Computed values

hydroxylated rutile SnO2(110), with 4.7 terminal OH and 4.7 bridging OH per nm², ordered monolayer of the silanetriol C10H7F17O3Si (O-H* + R-Si(OH)3 → O-Si(OH)2R* + H2O, R = 1H,1H,2H,2H-perfluorodecyl), Γ = 3.11 molecules nm⁻², 2/cell by BEEF-vdW on rev-vdW-DF2 geometries (remark: this kind of calculation missed its lab check; sensitive to the slab's thickness; such changes were mostly too negative; the silanes aren't cross-linked) → ΔWF upon coating (vacuum-level offset, band bending not included) 1.06 eV
bare tetragonal SrTiO3(001), SrO-ended, ordered monolayer of the alcohol C12H26O (R-OH → RO* + H*, R = dodecyl, H* on a surface anion), Γ = 4.95 molecules nm⁻², 3/cell by r²SCAN+rVV10 on rev-vdW-DF2 geometries (remark: this kind of calculation missed its lab check; such changes were mostly too negative) → ΔWF upon coating (vacuum-level offset, band bending not included) 1.96 eV
clean alpha-Al<sub>2</sub>O<sub>3</sub> (0001), ordered monolayer of the phosphonic acid C11H26NO3P (R-PO(OH)2 → RPO3H* + H*, R = 11-aminoundecyl, H* on a surface anion), Γ = 2.56 molecules nm⁻², 1/cell by BEEF-vdW on rev-vdW-DF2 geometries (remark: this kind of calculation missed its lab check; such changes were mostly too negative; protons moved, so the layer isn't quite the equation's product; includes a rearrangement of the surface) → ΔWF upon coating (vacuum-level offset, band bending not included) -0.05 eV
bare Al(111), ordered monolayer of the thiol C12H26S (R-SH → RS* + ½ H2, R = dodecyl), 3.63 molecules per nm², 1 per cell by r²SCAN+rVV10 on rev-vdW-DF2 geometries (remark: this kind of calculation missed its lab check; such changes were mostly too negative; a thicker slab binds a little more weakly) → change in work function after coating (Δφ) -0.93 eV